Simulation summary

* RbMg2AsSe (space group I-4m2): GGA-PBEsol density 3.010 g cm⁻³, average nearest-neighbor distance ⟨d$_{NN}$⟩ 2.671 angstrom, unit cell dimension a 4.665 angstrom, average Mg-site bond length (3 nearest neighbors) 2.566 angstrom
* Ga2AlSb3 (space group P3m1): GGA-PBEsol density 5.135 g cm⁻³, average nearest-neighbor distance ⟨d$_{NN}$⟩ 2.646 angstrom, unit cell dimension a 4.332 angstrom, unit-cell parameter c 10.58 angstrom, average Sb-site bond length (4 nearest neighbors) 2.650 angstrom
* cubic NbC, at 10 GPa: GGA-PBE density 8.014 g cm⁻³, average nearest-neighbor distance ⟨d$_{NN}$⟩ 2.215 angstrom, minimum nearest-neighbour distance for Nb 2.215 angstrom [experiment: NbC (Fm-3m) at ambient pressure: density = 7.78 g/cm³ (theoretical density)]
* Al$_{4}$C$_{2}$Sn (space group R3m, rhombohedral): GGA-PBE density 3.783 g cm⁻³, average nearest-neighbor distance ⟨d$_{NN}$⟩ 2.164 angstrom, unit cell dimension a 3.267 angstrom, unit-cell parameter c 35.72 angstrom, average Sn-site bond length (4 nearest neighbors) 3.144 angstrom
* LaPb2NbO6 (space group Pmm2): GGA-PBE density 6.753 g cm⁻³, average nearest-neighbor distance ⟨d$_{NN}$⟩ 2.094 angstrom, unit cell dimension a 4.002 angstrom, b 8.070 angstrom, unit-cell parameter c 5.652 angstrom, average La-site bond length (5 nearest neighbors) 2.344 angstrom
* Cd$_{5}$S$_{2}$Se$_{3}$ (space group C2/m, monoclinic): GGA-PBEsol density 6.716 g cm⁻³, average nearest-neighbor distance ⟨d$_{NN}$⟩ 2.723 angstrom, unit cell dimension a 13.01 angstrom, b 3.915 angstrom, unit-cell parameter c 9.632 angstrom, β (conventional cell) 119.6 degrees
* Pb$_{2}$CuCdO$_{4}$ (space group I4mm, tetragonal): r2SCAN+rVV10 density 8.167 g cm⁻³, average nearest-neighbor distance ⟨d$_{NN}$⟩ 2.130 angstrom, unit cell dimension a 5.616 angstrom, unit-cell parameter c 25.31 angstrom, average Cu-site bond length (4 nearest neighbors) 1.960 angstrom
* Mo$_{3}$HfN$_{4}$ (space group P4/mmm, tetragonal): GGA-PBE density 10.21 g cm⁻³, average nearest-neighbor distance ⟨d$_{NN}$⟩ 2.150 angstrom, unit cell dimension a 3.108 angstrom, unit-cell parameter c 8.794 angstrom, average Mo-site bond length (6 nearest neighbors) 2.198 angstrom
* CeSb (space group Fm$\bar{3}$m, cubic), -1% biaxial strain in the (001) plane: GGA-PBEsol density 7.245 g cm⁻³, average nearest-neighbor distance ⟨d$_{NN}$⟩ 3.097 angstrom, smallest first-neighbour distance of cerium 3.097 angstrom, distance from cerium to the furthest atom in its first coordination sphere 3.129 angstrom, strain perpendicular to the (001) plane 0.043 %
* NdLaO$_{3}$ (space group P3m1, trigonal): GGA-PBEsol density 7.189 g cm⁻³, average nearest-neighbor distance ⟨d$_{NN}$⟩ 2.367 angstrom, unit cell dimension a 3.831 angstrom, unit-cell parameter c 6.017 angstrom, average Nd-site bond length (4 nearest neighbors) 2.290 angstrom
* ZnCdS$_{2}$ (space group R$\bar{3}$m, rhombohedral): GGA-PBE density 5.383 g cm⁻³, average nearest-neighbor distance ⟨d$_{NN}$⟩ 2.616 angstrom, unit cell dimension a 3.740 angstrom, unit-cell parameter c 18.48 angstrom, average S-site bond length (6 nearest neighbors) 2.655 angstrom
* SnHfPb$_{2}$S$_{6}$ (space group Pmm2, orthorhombic): GGA-PBE density 5.463 g cm⁻³, average nearest-neighbor distance ⟨d$_{NN}$⟩ 2.526 angstrom, unit cell dimension a 4.837 angstrom, b 9.347 angstrom, unit-cell parameter c 6.077 angstrom, average Sn-site bond length (5 nearest neighbors) 2.533 angstrom
* GaBi (space group Fm$\bar{3}$m, cubic): GGA-PBE density 8.563 g cm⁻³, average nearest-neighbor distance ⟨d$_{NN}$⟩ 3.001 angstrom, unit cell dimension a 6.002 angstrom, average Ga-site bond length (3 nearest neighbors) 3.001 angstrom
* Pb$_{3}$BeS$_{3}$Se (space group R3m, rhombohedral): GGA-PBEsol density 6.092 g cm⁻³, average nearest-neighbor distance ⟨d$_{NN}$⟩ 2.526 angstrom, unit cell dimension a 3.788 angstrom, unit-cell parameter c 53.01 angstrom, average Pb-site bond length (4 nearest neighbors) 2.886 angstrom
* BiCu2Sn (space group Pmmn): GGA-PBEsol density 9.209 g cm⁻³, average nearest-neighbor distance ⟨d$_{NN}$⟩ 2.626 angstrom, unit cell dimension a 4.096 angstrom, b 6.643 angstrom, unit-cell parameter c 6.027 angstrom, average Bi-site bond length (12 nearest neighbors) 3.217 angstrom
* ZrSe$_{2}$ (space group P$\bar{3}$m1, trigonal): PBE+D3(BJ) density 5.671 g cm⁻³, average nearest-neighbor distance ⟨d$_{NN}$⟩ 2.686 angstrom, unit cell dimension a 3.737 angstrom, unit-cell parameter c 6.034 angstrom, average Zr-site bond length (6 nearest neighbors) 2.686 angstrom [experiment: density = 5.48 g/cm³ (hexagonal), a = 3.77, c = 6.138 Å (octahedral coordination)]